Computed values

Li2BaCaSb2 (P-3m1) | vdW-DF3-opt2 | elastic constant C$_{33}$ 60.54 GPa | elastic constant C$_{44}$ 30.71 GPa | ν$_{VRH}$ 0.184 | polycrystalline longitudinal elastic wave velocity v$_{l}$ 4.127 km s⁻¹ | v$_{t}$ (polycrystal) 2.569 km s⁻¹ | Debye temperature from elastic constants 279.9 K
Cu$_{2}$Se$_{4}$ZnZr (I-42m), +4.5% shear strain between [001] and [100] | HSE12 | calculated lowest direct band-gap energy E$_{dir}$ 2.183 eV
AsCdSbSn (R3m), +1.5% uniaxial strain along [0001] | r2SCAN (remark: without LO-TO splitting) | highest optical phonon frequency at Γ 224 1/cm
GePt$_{2}$SnTi$_{2}$ (R3m) | PET-MAD-S 1.6 (machine-learned potential) | E$_{f}$ -0.9 eV/atom
GePbS$_{4}$ (I-4) | PET-MAD-S 1.6 (machine-learned potential) | E$_{f}$ -0.3 eV/atom
NOSrY (P4/mmm), on the lattice of CaYNO | HSE06 | average nearest-neighbor distance 2.417 angstrom | mean distance between the strontium site and the 6 closest atoms 2.423 angstrom
Mg$_{7}$Se$_{2}$Te$_{5}$ (R3m) | PBEsol0+SOC | calculated band gap E$_{g}$ 3.0 eV
Be$_{2}$Se$_{3}$Zn (Cc), +2.4% biaxial strain in the (001) plane | r2SCAN | ε$_{s}$ 9
KZnP (P63/mmc) | WC | calculated lowest direct band-gap energy E$_{dir}$ 0.936 eV
tialite (Al$_{2}$O$_{5}$Ti), -1% uniaxial strain along [001] | rigid-ion Morse (force field) (remark: doubtful: it relaxed to a cell whose proportions differ from the given one's by over 8%) | atomic volume 10 Å³ per atom
HfMgPtRu (F-43m) | PET-MAD-S 1.6 (machine-learned potential) | bulk modulus B 157 GPa
Ag$_{2}$GeS$_{4}$Si (Fmm2) | r2SCAN | orientationally averaged effective hole mass (harmonic average) 0.682 mₑ